Computed values

Formula	Functional	Remark	Binding energy of the free neutral atom to the sheet (positive if bound) [eV]
Nb adsorbed on free-standing single-layer 2H-WS₂	r²SCAN+rVV10	the same atoms are lower as another defect; not checked against measurements	2.08